When an O atom (bonded to 2 In and 1 Ga; 3.10 Å from the defect) at an O vacancy (charge 0; the missing O was bonded to 1 In and 2 Ga; nearest metals In at 1.5 Å, Ga at 1.9 Å, In at 3.2 Å, Ga at 3.2 Å and Ga at 3.4 Å) in indium gallium oxide (amorphous, 2 In per 1 Ga) is calculated with r²SCAN (remark: such values missed their lab check; a learned potential made the glass; includes a lasting rearrangement of the glass), the quadrupole coupling C_Q of ¹⁷O is 4.13 MHz and the field-gradient asymmetry η is 0.67.

When TS1 (In(OH)$_2$(H$_2$O)-PH$_2$ + HF, In–P cleavage, InP cluster model, aq.) (4 further explicit waters, etchant at 1 mol/L, a path on which the metal first binds the new group; at this point: H transfer) is calculated with B3LYP-D4/C-PCM, the In-P distance (bond to the leaving group) is 2.538 Å and the magnitude of the imaginary frequency is 827 cm-1.

We ran HSE on a regular Si atom (as a self-trapping site) near the interface of amorphous HfO2 on amorphous SiO2 (within a-SiO$_2$, 2.9 Å beyond interface 1, first shell of 4 O) (remark: one site in one model; one charge is only metastable; this method missed its lab check) and found that its transition level above valence band of amorphous HfO2 (0/-1) is 6.28 eV, its transition level below conduction band of amorphous HfO2 (0/-1) is -0.73 eV, its transition level above valence band of amorphous SiO2 (0/-1) is 7.08 eV and its transition level below conduction band of amorphous SiO2 (0/-1) is 0.39 eV.

We ran HSE06 ΔSCF on r2SCAN+rVV10 geometries on a surface N atom (bonded to H and Al, and to Si of the adsorbate; accepting an H bond from N, donating an H bond to N; level with the adsorbate-free surface's top heavy atom) beside the adsorbed product of the step N-H* + SiH3(NiPr2) → N-SiH3* + HNiPr2 on AlN(10-10), with one NH2 on each top Al and one H on each top N (coverage 1.08 per nm²) (remark: its lab check passed, but had no case like this; the product may have lower forms) and found that its core-level N 1s binding energy (from the vacuum level of the adsorbate-free surface, calibrated to one measured line) is 401.48 eV and its core-level N 1s binding-energy shift (relative to the substrate's own line) is 0.54 eV.